[r2SCAN+D4] BiSCl (Pnma), fixed BiSBr cell: directionally averaged hole effective mass (harmonic mean) = 1.004 mₑ
[rev-vdW-DF2] PSF3 (Pmn2_1): directionally averaged hole effective mass (harmonic mean) = 2.164 mₑ
[r²SCAN] ordered In0.8Al0.1Ga0.1P0.6As0.4 (C2): directionally averaged hole effective mass (harmonic mean) = 0.152 mₑ
[LAK] CsIBr6 (C2/m): directionally averaged hole effective mass (harmonic mean) = 0.597 mₑ
[r²SCAN] SnGe4Si7 (Cm): directionally averaged hole effective mass (harmonic mean) = 0.193 mₑ
[GGA-PBEsol] AuLaBaTe3 (Cmcm): directionally averaged hole effective mass (harmonic mean) = 0.288 mₑ
[MN15-L] AgLiC2 (P-6m2), under biaxial strain of -1.5% in the (0001) plane: directionally averaged hole effective mass (harmonic mean) = 1.266 mₑ
[vdW-DF] C5H5BO4 (P2_1/c): directionally averaged hole effective mass (harmonic mean) = 2.591 mₑ
[GLLB-SC] HfZrTi2O8 (Cm), -0.8% biaxial strain in the (001) plane (remark: doubtful): directionally averaged hole effective mass (harmonic mean) = 1.144 mₑ
[r²SCAN] ZnAlPSe (R3m): directionally averaged hole effective mass (harmonic mean) = 0.334 mₑ, G_Hill = 40.90 GPa, Young's modulus (Voigt–Reuss–Hill average) = 104.3 GPa, c11 = 140.4 GPa, c12 = 50.08 GPa
[GGA-PBEsol] SrO (Pm-3m), at 15 gigapascals: directionally averaged hole effective mass (harmonic mean) = 0.738 mₑ
[SOGGA11] 3R-GaCuO2, strained +3.38% in shear between [1-100] and [0001] (remark: doubtful): directionally averaged hole effective mass (harmonic mean) = 1.030 mₑ
[r²SCAN] CsAg2AuS2 (C2/c), on the lattice of RbAg2AuS2: directionally averaged hole effective mass (harmonic mean) = 0.513 mₑ
[r2SCAN+D3(BJ)] C6H12Te2 (P-1): directionally averaged hole effective mass (harmonic mean) = 2.439 mₑ
[GGA-PBEsol] PbCd4Se5 (R3m), on the lattice of PbCd4S5: directionally averaged hole effective mass (harmonic mean) = 0.631 mₑ
[GGA-PBEsol] Nb2GeO6 (C2/c), on the lattice of Nb2SnO6: directionally averaged hole effective mass (harmonic mean) = 1.409 mₑ